Calculated properties

Within a mean-field microkinetic model on optB88-vdW//rev-vdW-DF2 (worse than guessing on published processes), thermal ALD of Cu on Cu(111) from Cu(hfac)2, then O2, then H2 (doses: 10 Pa for 2 s then 100 Pa for 10 s then 100 Pa for 10 s, with 5 s purges, hfac: hexafluoroacetylacetonate) (remark: this model missed its lab check; the precursor already loosens a ligand as it lands; the model has no sink for the precursor's carbon, so any that stays limits growth; saturation is unsure, as dense layers rebuild the surface; no growth of Cu, with solid C favoured; that may be false, as this functional puts deposition too far uphill; not yet steady) is found to have a net Cu GPC at 100 °C of 0.0094 atoms/nm².